Calculated properties

Within DFT-PBEsol, Ga substituting for Sn (8-fold site) in Ni6Cu4Sn3Bi [Cm] (1 in 9) is found to have a substitution energy of -0.43 eV. Ru replacing Ag in AgInSe2 [No. 166] (site fraction 1/13) was studied in MS-B86bl (remark: doubtful: it includes the strain energy of another functional's geometry), where its substitution energy equals 0.26 eV. Sn replacing Ti in MgS4ScTi [No. 74] (site fraction 1/4) was studied in DFT-HSE06, where its substitution energy equals 3.46 eV. Mg replacing Ga (site 1 of 3) in ordered Ga0.5Al0.5As0.5Sb0.5 [No. 8] (site fraction 1/9) was studied in r2SCAN+D3(BJ) (remark: doubtful), where its substitution energy equals 0.03 eV. N replacing C (next to 4 Si) in C5Si3Ti2 [No. 44] (site fraction 1/25) was studied in DFT-r2SCAN, where its substitution energy equals -1.48 eV. W replacing Ti (site 2 of 3) in PdTi5 [No. 65] (site fraction 1/20) was studied in DFT-r2SCAN, where its substitution energy equals 0.26 eV. Bi substituting for Pb in Rb2CdPb [Cmcm] (1 in 8) was studied in DFT-r2SCAN (remark: doubtful), where its substitution energy equals -0.48 eV. Within rev-vdW-DF2, Cd replacing In in C2Hf4InZn [No. 187] (site fraction 1/4) (remark: doubtful: it includes the strain energy of another functional's geometry) is found to have a substitution energy of 0.65 eV. Within DFT-r2SCAN, Ga replacing Si in Ag2BaSSiTe3 [No. 8] (site fraction 1/4) is found to have a substitution energy of -0.15 eV. Co replacing Cu (next to 8 Al and 4 Pt) in Al3Cu2Pt3 [No. 99] (site fraction 1/8) was studied in r2SCAN+rVV10 (remark: doubtful), where its substitution energy equals -0.32 eV. Within DFT-HSE06, Sc replacing Cd in CCdN2 [No. 166] (site fraction 1/13) (remark: doubtful: it includes the strain energy of another functional's geometry) is found to have a substitution energy of -2.94 eV. Within DFT-HSE06, Lu replacing Sn in rock-salt SeSn (site fraction 1/16) (remark: doubtful) is found to have a substitution energy of -3.02 eV. Within DFT-PBEsol, Cu replacing Ir in BiIrTi6 [No. 200] (site fraction 1/4) is found to have a substitution energy of 1.87 eV. Within DFT-r2SCAN, Bi replacing Sn in Rh3SnSr2 [No. 166] (site fraction 1/4) is found to have a substitution energy of 0.47 eV. Within OFR2, Pb replacing Hf in CHf6N [No. 163] (site fraction 1/24) (remark: doubtful: it includes the strain energy of another functional's geometry) is found to have a substitution energy of 1.93 eV. Within PET-MAD-S 1.6 (machine-learned potential), Ag replacing Ir in Al5IrTi [No. 123] (site fraction 1/4) is found to have a substitution energy of 3.20 eV. Ge replacing B in AlB3N4 [No. 215] (site fraction 1/12) was studied in mBEEF, where its substitution energy equals 5.48 eV. Au substituting for Rh in YRhPdIn [F-43m] (1 in 8) was studied in DFT-PBEsol, where its substitution energy equals -0.03 eV. Zn replacing Au in AuMoV2 [No. 123] (site fraction 1/8) was studied in WC (remark: doubtful: it includes the strain energy of another functional's geometry), where its substitution energy equals 0.07 eV. Ga replacing Hg (site 1 of 3) in ordered Cd0.5Hg0.5Te [No. 6] (site fraction 1/6) was studied in DFT-r2SCAN, where its substitution energy equals 0.23 eV. Ge replacing Al in AlGa4InSb6 [No. 6] (site fraction 1/4) was studied in DFT-HSE06 (remark: doubtful: it includes the strain energy of another functional's geometry), where its substitution energy equals 1.31 eV. Within DFT-HSE06, As replacing S (site 4 of 4) in CdS4Te2Zn5 [No. 156] (site fraction 1/16) (remark: doubtful: it includes the strain energy of another functional's geometry) is found to have a substitution energy of 2.40 eV. As replacing S (site 3 of 5) in MgPb2S5Sn2 [No. 160] (site fraction 1/15) was studied in DFT-r2SCAN, where its substitution energy equals 1.62 eV. Se replacing N in delta′-NTi2 [No. 141] (site fraction 1/10) was studied in r2SCAN+SOC (remark: doubtful: it includes the strain energy of another functional's geometry), where its substitution energy equals 4.94 eV.